Simulation summary

Crystal; Symmetry; Method; Electrons per atom (filled shells, Mn 3d); Band centre from the valence band top (filled shells, Mn 3d) [eV]; Electrons per atom (filled shells, O 2p); Band centre from the valence band top (filled shells, O 2p) [eV]; Electrons per atom (filled shells, F 2p); Band centre from the valence band top (filled shells, F 2p) [eV]
F5Mn6O7; C2; r2SCAN+U; 4.8; -3.56; 5.0; -3.03; 5.7; -4.97